Simulation summary

crystal, symmetry, case, method, electron affinity [eV], experiment
TiCoBi, F-43m, "(110) facet, film 8.4 angstroms in thickness", LAK, 3.85, -
HfZr2SnSe8, C2/m, "2D form, 1L", PBE+D3(BJ), 5.52, -
zinc iodide, P4_2/nmc, "2D form, 1L", rVV10, 3.54, -
rutile titanium dioxide, -, "(001) facet, film 8.8 angstroms in thickness", PBE, 3.83, "TiO2 (rutile, P42/mnm): electron affinity = 4 eV (single crystal, vacuum-reduced n-type, derived using Au work function 4.9 eV, Au Schottky barrier height)"